| formula | space group | theory | remark | heat of formation [eV/atom] |
|---|---|---|---|---|
| V6CuP | P3 | r2SCAN+rVV10 | doubtful: it includes the strain energy of another functional's geometry | -0.33 |